DFT results

* MgMn3C [P4mm]: r²SCAN Vzz(Mg) 0.04 ×10²¹ V/m², η of the EFG at Mg 0.00, Mg quadrupolar coupling constant CQ (absolute value) 0.216 MHz, highest pure quadrupole resonance frequency of magnesium 0.065 MHz, Vzz(C) -0.99 ×10²¹ V/m², η of the EFG at C 0.00
* CaZnSb₂ [I4/mmm, #139], 121Sb Mössbauer effect: r²SCAN+rVV10 average isomer shift relative to InSb -0.34 mm/s